DFT results

With r2SCAN meta-GGA, we obtain for an In atom (bonded to 4 O and 1 H; to 5 O without the defect; 2.05 Å from the defect) at an O vacancy holding one H (charge +1; as H on metal; the missing O was bonded to 2 In and 1 Zn; nearest metals Zn at 1.8 Å, In at 2.1 Å, In at 2.1 Å, Ga at 3.3 Å and Zn at 3.5 Å) in a-InGaZnO₄ cooled at a rate of 3 × 10¹² K/s (remark: such values missed their lab check, which had only other elements; a learned potential made the glass) a QCC C_Q for In-115 of -171 MHz and an asymmetry parameter η of the electric field gradient tensor of 0.26.